EAM (force field) gives the CoCuFe2(110) surface (Pmmm, No. 47) (6.2 Å thick layer) a surface energy per unit area of 1.5 J/m². r²SCAN gives the Al5Ni(001) surface (P2/m, No. 10) (19.4 Å thick layer) (remark: doubtful: the cells may differ in a second way, such as a distortion that only some of them made, so their differences needn't come from the stated change) a surface energy per unit area of 0.9 J/m². RPBE gives the (100) surface of ZrO2 (Pca21) (10.5 Å film) (remark: doubtful: it includes the strain energy of another functional's geometry) a surface energy per unit area of 0.8 J/m². Experimentally, ZrO2 (monoclinic, P21/c) has a mean surface energy of 3.4 J/m² (surface enthalpy, anhydrous surface, averaged over facets, calorimetry on nanoparticles). SevenNet-l3i5 (machine-learned potential) predicts that the gamma-F2Sn(001) surface (8.2 Å thick layer) has a surface energy per unit area of 0.0 J/m².